Computed values

rhombohedral Br₃CsGe by r2SCAN+rVV10 → volume 34.8 Å³/atom